First-principles data

r²SCAN+rVV10//rev-vdW-DF2 predicts that the conversion of PtF$_{6}$* + H* into PtF$_{5}$* + HF* on the Si-terminated PtSi(011) slab (bulk cell with b < a < c) (remark: the same calculation in rev-vdW-DF2 missed its lab check; the path may rise further; only an estimate, as no saddle converged; further bonds break past the saddle) has an activation barrier from reactants adsorbed at infinite separation of 1.26 eV.
r²SCAN+rVV10//rev-vdW-DF2 predicts that the reaction CHCHCHCCCHO* + O* → CCHCHCCCHO* + OH* on the Rh(211) surface (remark: the same calculation in rev-vdW-DF2 missed its lab check; the slab's lower magnetic state isn't used) has an activation barrier from reactants adsorbed at infinite separation of 1.24 eV.
r²SCAN+rVV10//rev-vdW-DF2 predicts that the surface reaction Zn(C$_{2}$H$_{5}$)(ads) + MoOF$_{4}$(ads) → Zn(C$_{2}$H$_{5}$)F(ads) + MoOF$_{3}$(ads) on Mo(110) (remark: the same calculation in rev-vdW-DF2 missed its lab check; only an estimate, as no saddle converged) has an activation barrier from reactants adsorbed at infinite separation of 1.10 eV.
RPBE//rev-vdW-DF2 gives the surface reaction Ti(CH$_{3}$)$_{2}$_ads + H_ads → Ti(CH$_{3}$)_ads + CH$_{4}$_ads on Al-terminated Al$_{3}$Ti(110) (remark: the saddle is only one stage's, and another may be higher; a lower minimum lies just before the saddle; DFT didn't follow the whole path) an activation barrier from reactants adsorbed at infinite separation of 0.59 eV.
rev-vdW-DF2 gives the surface reaction Al(C$_{2}$H$_{5}$)$_{3}$* + CuI* ⟶ Al(C$_{2}$H$_{5}$)$_{3}$I* + Cu* on the Al-terminated (001) slab of θ-phase CuAl$_{2}$ (remark: this method missed its lab check; the surface itself rearranges; further bonds break past the saddle) an activation barrier from reactants adsorbed at infinite separation of 0.51 eV.
optB88-vdW//rev-vdW-DF2 gives the reaction CH2CHO* + O* → CHCHO* + OH* on W(110) (remark: the same calculation in rev-vdW-DF2 missed its lab check) an activation barrier from reactants adsorbed at infinite separation of 1.37 eV.
optB88-vdW//rev-vdW-DF2 predicts that the reaction Ru(chd)(CO)3* + O* → Ru(chd)(CO)2* + CO2* on Ru(0001) (chd: 1,3-cyclohexadiene) (remark: the same calculation in rev-vdW-DF2 missed its lab check; only an estimate, as no saddle converged) has an activation barrier from reactants adsorbed at infinite separation of 1.44 eV.
RPBE//rev-vdW-DF2 predicts that the surface step WCl$_{5}$* + SiH$_{3}$* → WCl$_{4}$* + SiH$_{3}$Cl* on the silicon-terminated (112) face of tetragonal WSi$_{2}$ (remark: the saddle is mainly another motion than the bond's breaking; a reactant or product has no intact minimum; further bonds break past the saddle) has an activation barrier from reactants adsorbed at infinite separation of 0.65 eV.
optB88-vdW//rev-vdW-DF2 predicts that the reaction Al(CH3)* + H* → Al* + CH4* on Al/Co-terminated CoAl(110) (remark: the same calculation in rev-vdW-DF2 missed its lab check; a lower path, on which other bonds change too, may exist) has an activation barrier from reactants adsorbed at infinite separation of 2.09 eV.
RPBE//rev-vdW-DF2 gives the reaction CH$_{2}$CH* + O* → C$_{2}$H$_{2}$* + OH* on the Ni(111) surface an activation barrier from reactants adsorbed at infinite separation of 1.10 eV.
RPBE//rev-vdW-DF2 gives the reaction H$_{2}$* + Br* → HBr* + H* on Al-terminated Al$_{3}$Ta(110) an activation barrier from reactants adsorbed at infinite separation of 1.60 eV.
RPBE//rev-vdW-DF2 predicts that NH$_{3}$_ads + O_ads → NH$_{2}$_ads + OH_ads on Mo$_{2}$N(001) (β phase, Mo/N-terminated) (remark: the program warned about an electronic state; a lower minimum lies just before the saddle) has an activation barrier from reactants adsorbed at infinite separation of 0.22 eV.
RPBE//rev-vdW-DF2 predicts that the reaction Nb(CH$_{3}$)$_{3}$Cl$_{2}$* + SiH$_{3}$* → Nb(CH$_{3}$)$_{3}$Cl* + SiH$_{3}$Cl* on the Si-terminated NbSi$_{2}$(10-12) surface (remark: the barrier may be too low, as DFT didn't follow the whole path) has an activation barrier from reactants adsorbed at infinite separation of 0.83 eV.
r²SCAN+rVV10//rev-vdW-DF2 predicts that the reaction between adsorbed Sc(CH$_{3}$CH(CH$_{2}$)CH$_{3}$)I2 and adsorbed atomic hydrogen giving adsorbed ScI$_{2}$ and CH$_{3}$CH(CH$_{3}$)CH$_{3}$ on the (111) surface of Al$_{3}$Sc terminated by aluminum and scandium (remark: the same calculation in rev-vdW-DF2 missed its lab check; the saddle is only one stage's, and another may be higher; DFT didn't follow the whole path) has an activation barrier from reactants adsorbed at infinite separation of 0.84 eV.
optB88-vdW//rev-vdW-DF2 predicts that the reaction NH* + O* → OH* + N* on Si-terminated C49-TiSi2(021) (axes a < c < b) (remark: the same calculation in rev-vdW-DF2 missed its lab check; the barrier may be too low, as DFT didn't follow the whole path) has an activation barrier from reactants adsorbed at infinite separation of 1.20 eV.
r²SCAN+rVV10//rev-vdW-DF2 predicts that the reaction Ir(acac)(CO)2* + O* → Ir(CH3C(O)CC(CH3)O)(CO)2* + OH* on Ir(111) precovered with 7.4 O per nm² (1.61 nm² cell, acac: acetylacetonate) (remark: the same calculation in rev-vdW-DF2 missed its lab check on clean surfaces' barriers) has an activation barrier from reactants adsorbed at infinite separation of 1.59 eV.